Computed values

Calculations on 1T-tin(IV) selenide in P-3m1 with revM11 yield a calculated band gap Eg of 5.31 eV. Experiment gives it a band gap of 0.97 eV (trigonal, indirect).